First-principles data

* intermetallic CaZn2 [P6/mmm, hexagonal], -1% biaxial strain in the (0001) plane: PBE (remark: doubtful) ΔE vs. the undeformed cell 0.184 meV per atom
* ordered Cd0.5Hg0.5S [R3m, rhombohedral]: PET-OMAD-S (machine-learned potential) atomic volume 25.0 A^3/atom